First-principles data

r2SCAN gives a Ga atom (bonded to 5 O; 3.65 Å from the defect) at interstitial H (charge -1; as H on metal; nearest metals Ga at 1.7 Å, Zn at 1.8 Å, Zn at 2.1 Å, Zn at 3.3 Å and Ga at 3.7 Å) in low-density amorphous InGaZnO<sub>4</sub> (5.53 g/cm³) (remark: not checked against measurements; a learned potential made the glass; usually not the lowest form at this charge; includes a lasting rearrangement of the glass; without the cell's charged background, about 0.2 eV higher per unit of positive charge; with the core hole its sign may differ) an initial-state contribution to the Ga 1s binding energy shift from the average over Ga atoms in the defect-free film of 0.34 eV and a Ga 1s BE shift (initial state only, same atom, defective minus pristine) of -0.18 eV.
r2SCAN predicts that a nearest-neighbor N<sub>i</sub>–O<sub>i</sub> pair in diamond cubic Si (charge -1, Cs symmetry, local vibrational mode: the highest of 5, an asymmetric Si-O-Si stretch) has a vibrational frequency in the harmonic approximation of 1022 1/cm, a harmonic mode frequency ω (64-site supercell, Brillouin zone sampled at one point) of 1013 1/cm, a harmonic wavenumber after ¹⁶O → ¹⁸O isotopic substitution of the defect's oxygen of 981 1/cm and a harmonic frequency ω with nitrogen-15 substituted for the defect's nitrogen-14 atom of 1021 1/cm.
r2SCAN molecular dynamics gives the recoil ejection of Hf from the surface of fluorinated monoclinic HfO2(001), with 7.6 bridging F per nm² (kick along the outward normal to the Hf atom, which has 4 Hf-O and 2 Hf-F bonds to the surface and lies 1.13 Å below the highest atom, 1.06 nm² cell at 0 K, one trajectory after a recoil of 17.35 eV) (remark: may be off, as the trajectory didn't conserve energy well) a F<sub>restoring</sub> on Hf at t = 138.08 fs of 2.36 eV/Å, a F<sub>restoring</sub> on Hf at t = 181.38 fs of -1.24 eV/Å, a F<sub>restoring</sub> on Hf at t = 225.27 fs of 0.60 eV/Å, a F<sub>restoring</sub> on Hf at t = 278.78 fs of 0.19 eV/Å, a F<sub>restoring</sub> on Hf at t = 330.17 fs of -3.34 eV/Å and a F<sub>restoring</sub> on Hf at t = 371.67 fs of -0.70 eV/Å.
r2SCAN+rVV10 gives the reaction MoO2Br* + H2 → MoHOBr(OH)* on amorphous SiO<sub>2</sub> with 4.1 OH nm⁻² after the reaction O-H* + MoO<sub>2</sub>Br<sub>2</sub> → O-MoO<sub>2</sub>Br* + HBr (1.45 nm² supercell) (remark: one patch of a glass that a learned potential made; the slab has a lower form) a Bader charge of the reacting Mo atom at the transition state of 2.57 e and a Bader charge of the reacting O atom at the transition state of -0.87 e.